First-principles data

[r2SCAN with HSE06's shift] a-Ge32Sb12In5Se51 (remark: a learned potential made the glass; this method failed a lab check: Tauc gap, between like materials): calculated optical band gap (Tauc) = 0.919 eV
[r2SCAN with HSE06's shift] amorphous 19La2O3–8.3ZrO2–72.6TeO2 (mol%) (remark: a learned potential made the glass): calculated optical band gap (Tauc) = 3.83 eV, refractive index at 633 nm = 2.088
[r2SCAN with HSE06's shift] amorphous 62TiO2–21HfO2–17SiO2 (mol%) (remark: a learned potential made the glass): calculated optical band gap (Tauc) = 4.22 eV, refractive index at 633 nm = 2.197
[r2SCAN with HSE06's shift] amorphous 77.2TiO2–8.7Ta2O5–14.1ZrO2 (mol%) (remark: a learned potential made the glass): calculated optical band gap (Tauc) = 4.17 eV, refractive index at 633 nm = 2.316
[r2SCAN with HSE06's shift] amorphous 91.9TiO2–8.1Nb2O5 (mol%) (remark: a learned potential made the glass): calculated optical band gap (Tauc) = 3.98 eV, refractive index at 633 nm = 2.413
[r2SCAN with HSE06's shift] amorphous 67.5SnO2–25.2Al2O3–7.3In2O3 (mol%) (remark: a learned potential made the glass): calculated optical band gap (Tauc) = 2.95 eV, refractive index at 633 nm = 1.943
[r2SCAN with HSE06's shift] amorphous 37.1GeO2–22.7TiO2–3.1Nb2O5–37.1TeO2 (mol%) (remark: a learned potential made the glass): calculated optical band gap (Tauc) = 3.94 eV, refractive index at 633 nm = 2.073
[r2SCAN with HSE06's shift] a-Ge21As13Te45S21 (remark: a learned potential made the glass; this method failed a lab check: Tauc gap, between like materials): calculated optical band gap (Tauc) = 0.828 eV
[r2SCAN with HSE06's shift] amorphous 25.8Nb2O5–31.4TiO2–42.8TeO2 (mol%) (remark: a learned potential made the glass): calculated optical band gap (Tauc) = 3.86 eV, refractive index at 633 nm = 2.229
[r2SCAN with HSE06's shift] amorphous 80.2TiO2–16.2Nb2O5–3.6Ta2O5 (mol%) (remark: a learned potential made the glass): calculated optical band gap (Tauc) = 4.11 eV, refractive index at 633 nm = 2.314
[r2SCAN with HSE06's shift] a-Ge17Te64Se19 (remark: a learned potential made the glass; this method failed a lab check: Tauc gap, between like materials): calculated optical band gap (Tauc) = 0.776 eV
[r2SCAN with HSE06's shift] amorphous Ge35As17Te48 (remark: a learned potential made the glass; this method failed a lab check: Tauc gap, between like materials): calculated optical band gap (Tauc) = 0.527 eV